First-principles data

C15 ZrZn2 in #227, uniaxial strain ε = -1% along [001] | r²SCAN (remark: doubtful) | resistivity ρ at 300 K 89.9 μΩ-cm
TaMo2 in #164 | r²SCAN | resistivity ρ at 300 K 4.8 μΩ-cm